r2SCAN gives CoMn2S4 (C2/m, no. 12) a logarithmic derivative of the magnetic moment with respect to volume of 0.92 and a bulk modulus B of 54.4 GPa.

r2SCAN predicts that Ca2Fe2Si2C (C2/m, no. 12) has a logarithmic derivative of the magnetic moment with respect to volume of 6.40 and a bulk modulus B of 73.2 GPa.

r2SCAN predicts that Ti2CrCu (P4/mmm, no. 123) has a logarithmic derivative of the magnetic moment with respect to volume of 4.41.

r2SCAN gives Gd2Fe2I (P6_3/mmc, no. 194) a logarithmic derivative of the magnetic moment with respect to volume of 0.38 and a bulk modulus B of 43.1 GPa.

r2SCAN gives Ti5MoMn4 (P4/mmm, no. 123) a logarithmic derivative of the magnetic moment with respect to volume of 1.95 and a bulk modulus B of 75.4 GPa.